First-principles data

When polar orthorhombic (Pca21) Hf0.5Zr0.5O2 with Ti on 6.25% of the cation sites (lattice-matched to the polar phase's (111) plane under -1% biaxial strain, own minimum-energy orientation, cation disorder from a single Hf15Zr15Ti2O64 SQS) is calculated with DFT-PBEsol (remark: not checked against measurements), the energy relative to the polar o-phase (Pca2_1) film is 0.0 meV per formula unit.

When Al:HfO2 in the non-polar Pbcn phase, with Al on 6.25% of cation sites and compensating V_O on 1.56% of O sites (lattice-matched to the polar phase's (001) plane under -3% biaxial strain, own minimum-energy orientation, cation disorder from a single Hf30Al2O63 SQS) is calculated with DFT-r2SCAN (remark: not checked against measurements), the energy relative to the polar o-phase (Pca2_1) film is -53.6 meV per formula unit.